Computed values

DFT (PBEsol) gives an Au substitutional on Rh (Au_Rh) in InMg2NbRh4 (P4/mmm) (on 1 of 16 sublattice sites) an average DOS within approximately ±0.4 eV of the Fermi level of 0.461 states/eV per atom. DFT (PBEsol) gives a neutral vacancy on the Ir sublattice (V_Ir) (site 2 of 3) in CoIr2Sc3 (P-3m1) (36 atoms per supercell, pure elements as reference) a defect formation enthalpy ΔHf of 1.90 eV. DFT (r2SCAN) gives the (110) surface of Ti2Ni (Cmcm) (8.5 Å film) a WF of 3.90 eV. r²SCAN+rVV10 predicts that CaSiZn (11-20) (P63/mmc) (10.4 Å thin film) has an electron affinity (EA) of 3.78 eV.